DFT-PBE predicts that a 2D slab of GeSSe (-3% biaxial strain in its plane) (remark: doubtful: the k-mesh, or the interpolation on it, may be too coarse) has a lowest optical phonon at the zone centre (negative if imaginary) of 123.1 cm⁻¹. DFT-PBEsol predicts that monoclinic Ga2AlBN4 (space group Pm) has a lowest optical phonon at the zone centre (negative if imaginary) of 161.9 cm⁻¹.